DFT results

CdI2-type ZrTe2, Au atom occupying a Zr lattice site, on 1 of 9 sublattice sites by rVV10 → substitutional energy 3.35 eV